Computed values

Compound  Theory  Remark  Result
film of DyH2(110) (Fm-3m) on Ca3Ti2O7(100) (Cmc2_1)  r2SCAN+rVV10  this method failed a lab check: work of separation  W_sep 1.21 J m⁻²
film of GeTe(100) (Fm-3m) on MoO3(100) (Pnma)  r2SCAN+rVV10  -  W_sep 0.34 J m⁻²; shortest interatomic distance across the interface 1.98 Å; interfacial dipole -2.04 eV